At the PBEsol level, LaY3Zn3Ga (R-3m) (R-3m ordering, 50% unlike pairs) shows a longitudinal speed of sound in a polycrystal of 4.157 km/s, a transverse speed of sound in a polycrystal of 2.282 km/s and an elastic Debye temperature of 267.1 K.
According to PET-OMat-S (machine-learned potential), Sr2CuSb (Fm-3m) has a longitudinal speed of sound in a polycrystal of 3.458 km/s, a transverse speed of sound in a polycrystal of 1.974 km/s and an elastic Debye temperature of 209.1 K.
According to r2SCAN, Ta3Ni (Pm-3n) has a longitudinal speed of sound in a polycrystal of 4.804 km/s, a transverse speed of sound in a polycrystal of 2.588 km/s and an elastic Debye temperature of 339.2 K.
According to MACE-MPA-0 (machine-learned potential), Ca3ZnO (Pm-3m) has a longitudinal speed of sound in a polycrystal of 5.234 km/s, a transverse speed of sound in a polycrystal of 3.026 km/s and an elastic Debye temperature of 352.6 K.